DFT results

- Mo4AlS8 (I-4m2), (001) surface, 9.7 Å film: DFT (r2SCAN) mean distance to the nearest neighbour 2.301 Å, distance between the film's outermost nuclei 7.598 Å, shortest distance between two atoms 2.268 Å